Simulation summary

Q: What does rev-vdW-DF2 give for solid Zr2(NMe2)8 (hypothetical molecular crystal, C2/c, primitive cell containing 2 f.u., structure prototype: the Hf analog)?
A: The d_avg(Zr–N) is 2.182 Å, the mean bridged Zr-Zr distance is 3.550 Å, the smallest intermolecular C–H separation is 2.88 Å, the closest intermolecular H···H contact is 2.35 Å and the closest intermolecular C···C contact is 3.52 Å.